Computed values

Q: What does PET-OMAD-S+D3(BJ) (machine-learned potential) give for the (110) ordered Mg$_{0.75}$Zn$_{0.25}$O surface (P4/mmm) (film 8.5 angstroms in thickness)?
A: The specific surface energy is 1.38 J m⁻².

Task: estimate the PET-OMAD-S+D3(BJ) (machine-learned potential) result for a two-dimensional crystal of CuAlI$_{4}$ (C2/m) (thickness 1 layer).
Answer: formation energy per atom -0.60 eV per atom